formula  space group  system  theory  remark  result
MnAu5  Cmmm  -  r2SCAN meta-GGA  -  volume 17.2 Å³ per atom
ordered KCd0.5Zn0.5F3  Fm-3m, no. 225  in the unit cell of Rb2CdZnF6  MN12-SX  -  theoretical smallest direct gap 5.349 eV
MgCd2SeTe2  Immm, no. 71  -  r2SCAN meta-GGA  -  lowest optical phonon at the zone centre (negative if imaginary) -53.90 cm⁻¹
ZrCrSi4C6  Pmm2  -3% uniaxial strain along [001]  r2SCAN+SOC  -  density of states within about 0.4 eV of the Fermi level 0.138 states/eV per atom; largest spin moment on one atom 2.097 μB; largest orbital moment on one atom, in size 0.013 μB
ordered Hf0.5Ti0.5Ag5  I4/mmm, no. 139  -  BEEF-vdW  -  theoretical band gap 0.00 eV
intermetallic TaNb10  C2/m, no. 12  +1.5% (001) biaxial strain  r2SCAN meta-GGA  -  lattice constant a 17.07 Å; lattice constant b 3.345 Å; lattice constant c 7.188 Å; density 9.248 g/cm³; mean distance to the nearest neighbour 2.818 Å; shortest distance from Nb to its first shell of neighbours 2.809 Å
titanium manganese chromium oxide (TiMnCrO6)  P312, no. 149  +1.2% shear, axes [0001] and [1-100]  r2SCAN meta-GGA  not the ground state  magnetic moment 0.56 μB per atom
nickel aluminum germanide (Ni5Al4Ge)  P4/mmm, no. 123  -  HSE06 hybrid DFT  -  volume 11.8 Å³ per atom